Computed values

| Formula | Symmetry | Method | Worst-axis ρ_0λ [×10⁻¹⁶ Ω m²] |
|---|---|---|---|
| Sc2ZrIr2 | P-3m1 | r²SCAN | 14.4 |